HfZrW4Mo2C6 (space group Pm) by DFT (r2SCAN) => average W-site bond length (3 nearest neighbors) 2.131 Å